- Ta5Rh (Cmmm): DFT-r2SCAN volume 17 Å³ per atom